## monolayer of PtSe2 atop a polar Ga2S3 monolayer isostructural with α-In2Se3, 1×1 on 1×1 cells, the polar layer strained to fit, as the polar layer's dipole switches from away from PtSe2 to toward it
rev-vdW-DF2 results
remark: not checked against measurements; sensitive to the choice of valence shells
energy change ΔE: 2.43 meV Å⁻²

## monolayer boron phosphide on a polar monolayer of α-In2Se3-type Ga2Se3, 2×2 on √3×√3 cells, rotated by 30°, the polar layer strained to fit, as the polar layer's dipole switches from away from boron phosphide to toward it
optB86b-vdW results
remark: not checked against measurements; sensitive to the choice of valence shells
energy change ΔE: 0.85 meV Å⁻²